Simulation summary

At the PBEsol ΔSCF on r2SCAN geometries level, an Al–W defect pair (Al(Hf)–W(Hf)) in monoclinic HfO2 (charge +1, atom: W with 7 O at 1.88 to 2.28 Å, part of the defect) (remark: such values missed their lab check, which had only other elements) shows a W 4f binding energy minus that of tungsten substituting for hafnium in charge state +2 of -0.42 eV.
At the HSE06 ΔSCF on HSE06+D3(BJ) geometries level, a W atom (bonded to 1 H at 2.03 Å and 5 Se at 2.49 to 2.53 Å; bonded to the added H; 3.1 Å into the monolayer WSe2 from the other interface) at a Se vacancy with added 2 H (charge +2; 1.3 Å into the monolayer WSe2 from the interface) in a stack of amorphous HfO2/monolayer WSe2 stack (remark: atoms' shifts narrowly missed their lab check; one small model of the interface) shows an EB(W 4f, with defect) − EB(W 4f, same atom without defect) of 0.68 eV.